First-principles data

- Mo3S5Te, V_Mo[0] center (next to 5 S and 1 Te) in a sheet, cell size N_atoms = 27: r2SCAN (remark: doubtful) WF 5.1 eV
- Cd3Mg3Se5Te [Cm]: HSE06 mean atomic volume 29 Å^3/atom
- tetragonal Ta-Au compound TaAu5(110) surface [P4/mmm, No. 123], 6.2 Å thick: r2SCAN+SOC DOS within ~0.2 eV of E_F 0.531 states/eV per atom
- Fe2PtNi5 [Pbam]: MACE-MPA-0 (machine-learned potential) compression modulus 214 GPa
- CaMg8Al4 [C2/m], neutral Mg vacancy (12-fold site), 26-atom cell, from the pure elements: TM (remark: doubtful: it includes the strain energy of another functional's geometry) E_f 1.1 eV
- triclinic cadmium mercury zinc sulfide (Cd3HgZnS5) [P1, No. 1], V_Cd[0] center (site 3 of 3), vs. pure elements, 30 atoms/cell: HSE06 (remark: doubtful: it includes the strain energy of another functional's geometry) E_f 5.2 eV
- rhombohedral titanium molybdenum carbide (TiMoC) [R3m, No. 160], (11-20) surface plane, 4.5 Å thick: r2SCAN average distance from each atom to its closest neighbor 2.019 Å, film thickness (nucleus to nucleus) 2.981 Å, minimum distance between any two atoms 1.945 Å
- monoclinic Pd-Cu-In compound Pd4CuIn [C2/m, No. 12], Pt_Pd center (next to 2 Cu, 3 In and 7 Pd), 1 in every 24 substituted: PBEsol DOS within ~0.4 eV of E_F 0.606 states/eV per atom
- tetragonal titanium iridium cobalt germanide (TiIrCoGe) [I-4m2, No. 119], (100) surface plane, 7.7 Å thick: mBEEF (remark: doubtful: it includes the strain energy of another functional's geometry) surface energy σ 2.5 J/m²
- monoclinic lanthanum tantalate(001) surface [P21/c, No. 14], 7.6 Å thick: PBEsol valence band maximum below the vacuum level 5.7 eV
- Ba6NO3F2 [C2/m], (010) surface, 5.9 Å film: r2SCAN+D3(BJ)-ATM DOS within ~0.2 eV of E_F 0.340 states/eV per atom
- TiRh3 [P63/mmc]: PBEsol enthalpy of formation -0.6 eV/atom